Simulation summary

| Crystal | Symmetry | Theory | Result |
|---|---|---|---|
| HfMnB4 | Cmmm | DFT (r2SCAN) | nearest neighbours (B–B) 1.70 Å; nearest neighbours (Mn–B) 2.18 Å; nearest neighbours (Hf–B) 2.48 Å |
| Rb2N2Te | C2/c | r²SCAN+rVV10 | nearest neighbours (N–N) 1.10 Å; nearest neighbours (Rb–N) 3.13 Å; nearest neighbours (Rb–Te) 3.68 Å |
| Ni2Ir | C2/m | DFT (r2SCAN) | nearest neighbours (Ni–Ir) 2.53 Å; nearest neighbours (Ni–Ni) 2.53 Å |
| KYSe2 | R-3m | r²SCAN+rVV10 | nearest neighbours (Y–Se) 2.88 Å; nearest neighbours (K–Se) 3.27 Å |
| Cs2RbGaO3 | C2/m, #12 | DFT (r2SCAN) | nearest neighbours (Ga–O) 1.84 Å; nearest neighbours (Rb–O) 2.78 Å; nearest neighbours (Cs–O) 2.85 Å |
| La6PtO12 | R-3, #148 | DFT (r2SCAN) | nearest neighbours (Pt–O) 1.98 Å; nearest neighbours (La–O) 2.33 Å |
| Sc2RhSi3 | Cm | DFT (r2SCAN) | nearest neighbours (Rh–Si) 2.35 Å; nearest neighbours (Sc–Si) 2.81 Å |
| K2Mg2O3 | P21/c, #14 | DFT (r2SCAN) | nearest neighbours (Mg–O) 1.95 Å; nearest neighbours (K–O) 2.60 Å |
| Ta3Nb4Pd | Pmmm, #47 | DFT (r2SCAN) | nearest neighbours (Nb–Pd) 2.78 Å; nearest neighbours (Ta–Nb) 2.78 Å |
| Ba3WN4 | Pnma, #62 | DFT (r2SCAN) | nearest neighbours (W–N) 1.87 Å; nearest neighbours (Ba–N) 2.59 Å |
| CuSc2(P2O7)2 | P21/c, #14 | DFT (r2SCAN) | nearest neighbours (P–O) 1.50 Å; nearest neighbours (Cu–O) 1.92 Å; nearest neighbours (Sc–O) 2.02 Å |
| sodium selenite | P21/c, #14 | DFT (r2SCAN) | nearest neighbours (Se–O) 1.70 Å; nearest neighbours (Na–O) 2.34 Å |